Simulation summary

1. SbSe2 (C2/m, monoclinic): hybrid DFT (HSE06) calculated least direct gap 1.13 eV
2. Ti2Ta2C3(001) surface (C2/m, monoclinic): the study of adsorption in HSE06+D4 (starting from r2SCAN's structures) adsorption energy of CO by HSE06+D4 -2.36 eV
3. Co6AlSi (P4/mmm), (100) surface: DFT (r2SCAN) surface energy 2.14 J/m²
4. AuGeAs (C2, monoclinic): r2SCAN+rVV10 density 8.95 g/cm³, energy above competing phases 36 meV/atom, cohesive energy 3.72 eV/atom
5. chalcopyrite MgSnAs2: DD-r2SCANH with spin-orbit coupling calculated band gap 1.41 eV
6. Hf6NiGa2 (P-62m): r2SCAN+rVV10 magnetic moment 0.00 μB per atom
7. NaAgO(110) surface (I4/mmm, tetragonal): the study of adsorption in HSE06 (starting from r2SCAN's structures) adsorption energy of CO by HSE06 -0.98 eV
8. TiNb3O6 (R-3, rhombohedral): DFT (r2SCAN) density 5.37 g/cm³, energy above competing phases -53 meV/atom, cohesive energy 6.89 eV/atom
9. KTa(PO4)2 (C2/m, monoclinic): hybrid DFT (HSE06) calculated band gap 5.04 eV
10. ZrSnO4 (C2/c): r2SCAN+rVV10 density 6.66 g/cm³, cohesive energy 6.29 eV/atom
11. GaNbO3 (C2/m, monoclinic): DFT (r2SCAN) volume 17.1 Å³ per atom
12. AgCd8Zn7Sn16Sb32 (P-4): r2SCAN+rVV10 bulk modulus 47 GPa